DFT results

According to HSE06 on r²SCAN geometries, an O vacancy holding one H (charge 0; as H on metal; the missing O was bonded to 2 Ga and 1 Zn; nearest metals Ga at 1.8 Å, Ga at 2.0 Å, Zn at 2.3 Å, In at 3.4 Å and In at 3.9 Å) in low-density a-InGaZnO4 model with ρ = 5.24 g·cm⁻³ (remark: not checked against measurements; a learned potential made the glass; it may ionize in a larger cell; this form is never the stable one in HSE06) has a standard deviation of the whole ESR pattern from In, Ga and H hyperfine splittings of 168.3 mT, a standard deviation of the whole ESR pattern from In, Ga and H hyperfine splittings (without the nucleus that adds most) of 19.5 mT and a participation ratio of the spin (as a share of a cell of about 170 atoms) of 0.022.